DFT results

When the reaction C2H3O* → CH3* + CO* at a full inhibitor layer of acetic acid (bound by AcOH → C2H3O* + O* + ½ H2; 3.9 per nm²) on bare Mo(110) (1.54 nm² cell) is calculated with rev-vdW-DF2//r2SCAN+rVV10 (remark: r2SCAN+rVV10 missed its lab check on layers' densities and losses; the products may lie far above their lowest places), the reaction energy with products adsorbed is 1.02 eV.

We ran optB88-vdW//rev-vdW-DF2 on the reaction Ta(N(CH3)2)3(NH3)* → Ta(N(CH3)2)3(NH2)* + H* on N-terminated ε-TaN(10-11) (remark: this method puts whole depositions too far uphill) and found that its reaction energy for separately adsorbed reactants and products is -1.71 eV.

We ran optB88-vdW//r2SCAN+rVV10 on the reaction [C4H9S]* + AlMe2(OiPr) → Me* + [C4H9S]AlMe(OiPr)* (AlMe2(OiPr) = isopropoxodimethylaluminium) at a full inhibitor layer of butanethiol (bound by BuSH → C4H9S* + ½ H2; 5.7 per nm²), less one molecule per cell, on bare Ru(0001) (1.57 nm² cell) (remark: not checked against measurements) and found that its ΔE, separated reactants → adsorbed products is -1.06 eV.

We ran optB88-vdW//r2SCAN+rVV10 on the reaction Hf(NEtMe)4 → Hf(NEtMe)3* + NEtMe* (with further changes of bonds; Hf(NEtMe)4 = tetrakis(ethylmethylamido)hafnium) on hydroxylated monoclinic ZrO2(-111) with 4.5 bridging OH nm⁻² (1.33 nm² cell) (remark: not checked against measurements; other bonds change too) and found that its ΔE_rxn (separated reactants → adsorbed products, surface annealed) is -4.38 eV.

We ran optB88-vdW//rev-vdW-DF2 on the reaction CH3CCH2N(CH3)CH3* → N(CH3)2* + CH3CCH2* on Ni/Si-terminated NiSi(111) (remark: not checked against measurements) and found that its reaction energy for separately adsorbed reactants and products is -1.02 eV.

When the dissociation of adsorbed CCHCH(O)CH2CC into adsorbed CCCH2CH(O)CC and H on W(110) is calculated with RPBE//rev-vdW-DF2 (remark: not checked against measurements), the reaction energy for separately adsorbed reactants and products is -0.15 eV.

When decomposition of adsorbed NH2NH to adsorbed NH2 and adsorbed NH on the Ir(211) surface is calculated with optB88-vdW//rev-vdW-DF2 (remark: not checked against measurements), the reaction energy for separately adsorbed reactants and products is -1.82 eV.

When the reaction SiH2N(CH3)2* → N(CH3)2* + SiH2* on Si-terminated CoSi2(111) is calculated with RPBE//rev-vdW-DF2 (remark: not checked against measurements), the reaction energy for separately adsorbed reactants and products is 0.35 eV.

We ran r2SCAN+rVV10 on the reaction MoCl5 → MoCl4* + Cl* at a full inhibitor layer of butylphosphonic acid (bound by BuPO3H2 → PC4H10O3* + ½ H2; 5.4 per nm²), less one molecule per cell, on clean Cu(111) (1.48 nm² cell) (remark: not checked against measurements; the inhibitors move aside, over an unknown barrier; the reference layer relaxed to a lower form) and found that its ΔE, separated reactants → adsorbed products is -1.82 eV.

We ran rev-vdW-DF2 on the reaction Mo(NH2)Br2* + H* → Mo(NH2)Br* + HBr* on Mo/N-terminated β-Mo2N(001) (remark: this method puts whole depositions too far uphill; the program warned about an electronic state) and found that its reaction energy for separately adsorbed reactants and products is 1.63 eV.

We ran ωB97M-V//r2SCAN+rVV10 on the reaction Mo(cht)(CO)3 → Mo(cht)(CO)2* + CO (Mo(cht)(CO)3 = tricarbonyl(cycloheptatriene)molybdenum) at a full inhibitor layer of acetic acid (bound by AcOH + OH* → C2H3O2* + H2O; 3.4 per nm²), less one molecule per cell, on a-SiO2 (4.1 OH/nm²) (1.45 nm² cell) (remark: not checked against measurements; one patch of a glass that a learned potential made; the slab has a lower form) and found that its reaction energy to the fully separated products, referenced to the separated reactants is 0.75 eV.

We ran RPBE//rev-vdW-DF2 on the TiSi2(131) surface step SiClF(ad) → SiCl(ad) + F(ad) (Strukturbericht C54, Si/Ti-terminated, cell edges a < b < c) (remark: not checked against measurements) and found that its reaction energy for separately adsorbed reactants and products is -0.46 eV.